Q: What does DFT-PBEsol give for Ga2AlPBi2 (Imm2) (remark: metallic, and in good metals electrons carry most of the heat; the lattice part leaves out scattering by electrons, so may be too high)?
A: The wavenumber of the lowest-lying optical phonon at the Brillouin zone centre (negative if imaginary) is 30.54 cm^-1, the average lattice thermal conductivity at 300 K is 6.557 W/m·K and the direction-averaged lattice contribution to the thermal conductivity at 300 K with every element isotopically pure is 6.579 W/m·K.

Q: What does HISS give for KNaAsH (P3m1)?
A: The wavenumber of the lowest-lying optical phonon at the Brillouin zone centre (negative if imaginary) is 59.86 cm^-1.

Q: What does DFT-PBEsol give for NaInSTe (Cc) (constrained to the NaGaSTe lattice)?
A: The wavenumber of the lowest-lying optical phonon at the Brillouin zone centre (negative if imaginary) is 14.87 cm^-1, the average electronic part of the relative permittivity is 6.172 and the direction-averaged n(0) is 2.484.

Q: What does PET-OMAD-S (machine-learned potential) give for La<sub>2</sub>Ag<sub>2</sub>O<sub>5</sub> (C2/m) (under an applied pressure of 4 GPa)?
A: The wavenumber of the lowest-lying optical phonon at the Brillouin zone centre (negative if imaginary) is 63.43 cm^-1.

Q: What does DFT-r2SCAN give for chalcopyrite AgInSe<sub>2</sub> (I-42d)?
A: The wavenumber of the lowest-lying optical phonon at the Brillouin zone centre (negative if imaginary) is 24.16 cm^-1 and the lattice thermal conductivity κ<sub>L</sub> along c at 300 K is 0.955 W/m·K.
Experiment gives AgInSe2 (I-42d) a thermal conductivity of 3 W/(m K) (298 K).

Q: What does DFT-PBEsol give for SrCu<sub>2</sub>Se<sub>2</sub> (I4/mmm)?
A: The wavenumber of the lowest-lying optical phonon at the Brillouin zone centre (negative if imaginary) is 80.68 cm^-1.

Task: estimate the DFT-HSE06 result for NaLiZrSe<sub>3</sub> (C2/m) (+1.6% (001) biaxial strain, out-of-plane dimension fixed).
Answer: wavenumber of the lowest-lying optical phonon at the Brillouin zone centre (negative if imaginary) 14.17 cm^-1

Task: estimate the PET-OMat-S (machine-learned potential) result for Al5N2As3 (I-4m2).
Answer: wavenumber of the lowest-lying optical phonon at the Brillouin zone centre (negative if imaginary) 69.21 cm^-1

Q: What does DFT-r2SCAN give for CN (Pnnm) (-1.5% biaxial strain in the (010) plane)?
A: The wavenumber of the lowest-lying optical phonon at the Brillouin zone centre (negative if imaginary) is 326.2 cm^-1.

Q: What does DFT-HSE06 give for CuNbO<sub>3</sub> (C2/m) ((001) biaxial strain, ε = +1%)?
A: The wavenumber of the lowest-lying optical phonon at the Brillouin zone centre (negative if imaginary) is 39.67 cm^-1.

Task: estimate the PET-MAD-S 1.6 (machine-learned potential) result for RuCu8 (I4/mmm) (at 9 GPa).
Answer: wavenumber of the lowest-lying optical phonon at the Brillouin zone centre (negative if imaginary) 146.2 cm^-1

Q: What does DFT-r2SCAN give for VRu<sub>2</sub>Si (Fm-3m) (under an applied pressure of 5 GPa) (remark: not the ground state)?
A: The wavenumber of the lowest-lying optical phonon at the Brillouin zone centre (negative if imaginary) is 266.4 cm^-1.

Q: What does DFT-HSE06 give for W<sub>2</sub>CoNi (Pmm2) (constrained to the W<sub>2</sub>RuNi lattice)?
A: The wavenumber of the lowest-lying optical phonon at the Brillouin zone centre (negative if imaginary) is 54.97 cm^-1.

Q: What does PET-OMAD-S (machine-learned potential) give for LiAgAl<sub>2</sub>Se<sub>4</sub> (I-42m)?
A: The wavenumber of the lowest-lying optical phonon at the Brillouin zone centre (negative if imaginary) is 57.52 cm^-1.

Q: What does MACE-MPA-0 (machine-learned potential) give for Pt<sub>8</sub>B<sub>3</sub>C (P4/mmm)?
A: The wavenumber of the lowest-lying optical phonon at the Brillouin zone centre (negative if imaginary) is -336.0 cm^-1.

Q: What does DFT-PBEsol give for CoBiS (Pmn2<sub>1</sub>) ((010) biaxial strain, ε = +2.25%)?
A: The wavenumber of the lowest-lying optical phonon at the Brillouin zone centre (negative if imaginary) is 80.64 cm^-1.

Q: What does MACE-MPA-0 (machine-learned potential) give for YAgSSe (R-3m)?
A: The wavenumber of the lowest-lying optical phonon at the Brillouin zone centre (negative if imaginary) is 48.36 cm^-1.

Task: estimate the DFT-PBEsol result for Cs3Au2I (Immm) (-2% uniaxial strain along [001]).
Answer: wavenumber of the lowest-lying optical phonon at the Brillouin zone centre (negative if imaginary) 24.69 cm^-1

Q: What does rVV10 give for hexagonal Sb<sub>2</sub>Te (P-3m1) ((10-10) biaxial strain, ε = +1.5%)?
A: The wavenumber of the lowest-lying optical phonon at the Brillouin zone centre (negative if imaginary) is 22.85 cm^-1.

Task: estimate the DFT-PBEsol result for YTaN<sub>2</sub>O (Ima2).
Answer: wavenumber of the lowest-lying optical phonon at the Brillouin zone centre (negative if imaginary) 80.91 cm^-1, average electronic part of the relative permittivity 10.12 and direction-averaged n(0) 3.182

Task: estimate the DFT-PBEsol result for ordered CaMg<sub>0.5</sub>Zn<sub>1.5</sub> (R-3m).
Answer: wavenumber of the lowest-lying optical phonon at the Brillouin zone centre (negative if imaginary) 85.28 cm^-1, 300 K lattice-scattering resistivity in the basal plane 19.79 uOhm cm, e-ph resistivity at 300 K (I ∥ c) 21.14 uOhm cm, electron-phonon mass enhancement parameter λ 0.521 and electron MFP at 300 K 6.010 nm

Q: What does DFT-PBEsol give for As<sub>2</sub>O<sub>3</sub> (P31c) (under an applied pressure of 2.5 GPa)?
A: The wavenumber of the lowest-lying optical phonon at the Brillouin zone centre (negative if imaginary) is 70.58 cm^-1, the average electronic part of the relative permittivity is 5.271, the direction-averaged n(0) is 2.296 and the refractive index difference n<sub>e</sub> − n<sub>o</sub> is 0.265.
When As2O3 (claudetite, P21/c) at ambient pressure is measured, the size of the birefringence is 0.14 (greatest minus least index). When As2O3 (phase not stated) at ambient pressure is measured, the refractive index is 1.755 (at 589 nm, cation coordination 3, mean if anisotropic).

Q: What does DFT-PBEsol give for KLaTi<sub>2</sub>O<sub>6</sub> (Imm2)?
A: The wavenumber of the lowest-lying optical phonon at the Brillouin zone centre (negative if imaginary) is -81.45 cm^-1, the average electronic part of the relative permittivity is 6.647 and the direction-averaged n(0) is 2.578.

Task: estimate the DFT-r2SCAN result for CdZn3SeTe3 (Amm2).
Answer: wavenumber of the lowest-lying optical phonon at the Brillouin zone centre (negative if imaginary) 31.65 cm^-1, average lattice thermal conductivity at 300 K 4.329 W/m·K and direction-averaged lattice contribution to the thermal conductivity at 300 K with every element isotopically pure 4.431 W/m·K

Task: estimate the DFT-HSE06 result for Rb<sub>2</sub>HfF<sub>4</sub>Cl<sub>2</sub> (C2/m).
Answer: wavenumber of the lowest-lying optical phonon at the Brillouin zone centre (negative if imaginary) 36.10 cm^-1

Task: estimate the MACE-MPA-0 (machine-learned potential) result for PtAl<sub>6</sub>Si<sub>2</sub> (P-62m).
Answer: wavenumber of the lowest-lying optical phonon at the Brillouin zone centre (negative if imaginary) 57.95 cm^-1

Q: What does DFT-r2SCAN give for Si<sub>4</sub>C<sub>3</sub>Ge (Pmm2)?
A: The wavenumber of the lowest-lying optical phonon at the Brillouin zone centre (negative if imaginary) is 150.1 cm^-1.

Q: What does PET-MAD-S 1.6 (machine-learned potential) give for CaRh<sub>2</sub>GaSi (I4mm) (under an applied pressure of 5 GPa)?
A: The wavenumber of the lowest-lying optical phonon at the Brillouin zone centre (negative if imaginary) is 160.3 cm^-1.

Task: estimate the r2SCAN+D3(BJ) result for α-SrAl<sub>2</sub>O<sub>4</sub>.
Answer: wavenumber of the lowest-lying optical phonon at the Brillouin zone centre (negative if imaginary) 72.14 cm^-1, average electronic part of the relative permittivity 2.763 and direction-averaged n(0) 1.662
In the lab, it shows a refractive index of 1.649 (at 589 nm, least principal value).

Task: estimate the PET-OMAD-S (machine-learned potential) result for SnTiS<sub>2</sub>Se<sub>2</sub> (C2) (remark: doubtful: it relaxed to a cell whose proportions differ from the given one's by over 8%).
Answer: wavenumber of the lowest-lying optical phonon at the Brillouin zone centre (negative if imaginary) 29.43 cm^-1

Q: What does DFT-r2SCAN give for Co<sub>2</sub>Pt<sub>2</sub>IrAl (P4mm) (constrained to the Co<sub>2</sub>Pt<sub>2</sub>NiAl lattice)?
A: The wavenumber of the lowest-lying optical phonon at the Brillouin zone centre (negative if imaginary) is 81.42 cm^-1.

Task: estimate the HSE03 result for PdNiAuIn (Pmmm) ((001) biaxial strain, ε = -1%).
Answer: wavenumber of the lowest-lying optical phonon at the Brillouin zone centre (negative if imaginary) 89.69 cm^-1